compound	space group	case	functional	remark	average electron effective mass [mₑ]	experimental value
InGaO3	R32	-	DFT (PBEsol)	-	0.18	-
fluorite TiO2	Fm-3m	-	AM05	-	0.68	TiO2 (anatase, I41/amd): electron mass 1 m_e (smallest effective mass, slightly oxygen-deficient)
GaAlAs2	Cm	+2% biaxial strain in the (001) plane, other dimensions held	DFT (r2SCAN)	-	0.10	-
Ge2Bi2SeTe4	Cm	-	DFT (PBEsol)	doubtful: the gap is so narrow that the bands may be inverted	0.15	-
GeO	Cmc2_1	under 4 GPa	rev-vdW-DF2	-	0.32	-
Na3SbO4	P-43n	(111) plane strained biaxially by +2%, remaining dimensions unchanged	DFT (PBEsol)	-	0.40	-
WCrO6	P21/m	+1% biaxial strain in the (001) plane	rev-vdW-DF2	-	1.27	-
ordered CuIn0.75Al0.25O2	P2/m	under 6 GPa	DFT (PBEsol)	-	0.51	-
CdPbTe2	P3m1	-	DFT (PBE)	-	0.33	-
rock-salt CaTe	-	under 0.5 GPa	PW91	-	0.36	-
rutile GeO2	P42/mnm	-	rSCAN	-	0.25	-
GaLiC	P6_3/mmc	-	PBEsol+D3(BJ)	-	0.27	-
ZnCd4MgS6	P3m1	biaxially strained by -1.2% in the (10-10) plane	GLLB-SC	-	0.21	-
ordered Hf0.5Zr0.25Ti0.25O2	P-42m	uniaxial strain ε = +0.75% along [100]	DFT (PBEsol)	doubtful	2.04	-
Cs2AgYCl6	Fm-3m	+4.5% uniaxial strain along [001]	DFT (r2SCAN)	doubtful	0.51	-
Ba3ZrSn2O9	Cmmm	-	DFT (PBEsol)	-	0.29	-
YLaMgO4	I4mm	-	DFT (r2SCAN)	-	0.54	-
AlGa5N6	R3	-	mBJ	-	0.26	-
ordered In0.75Ga0.25Se0.625S0.375	P3m1	-	DFT-LDA	doubtful: the gap is so narrow that the bands may be inverted	0.06	-
LuYLa2O6	P3m1	uniaxial strain ε = +0.5% along [0001]	DFT (PBE)	-	1.09	-
ordered Sc0.6In0.2Al0.2N	Cm	biaxially strained by +3.6% in the (100) plane	DFT (PBE)	-	0.55	-
ordered Ta1.5Nb0.5O5	Pm	-	DFT (r2SCAN)	-	0.74	-
cubic CsO4Cl	F-43m	+0.5% uniaxial strain along [110]	DFT-LDA	-	0.58	-
ZnHgCdTe3	Cm	-	DFT (PBEsol)	doubtful: the gap is so narrow that the bands may be inverted	0.03	-
NaBiZr2O6	P4mm	-	DFT (PBEsol)	-	0.86	-
ScAuO3	C2/c	-	DFT (PBEsol)	-	1.05	-
YSc4InN6	Cm	-3% uniaxial strain along [010]	DFT (PBEsol)	-	0.27	-
KInH2O2	Amm2	-	WC	-	0.59	-
ordered AlIn0.5Ga0.5O3	R3	-	DFT (PBE)	-	0.31	-
4H-SiC	-	biaxially strained by -1% in the (10-10) plane	DFT (PBEsol)	-	0.34	unstrained SiC (4H, P63mc): electron mass 0.36 m_e (300 K)
YCl3	-	sheet, -1.5% biaxial strain in its plane	DFT (PBE)	doubtful	1.99	-
ordered AlSb0.25As0.75	P-43m	-	SCAN	-	0.17	-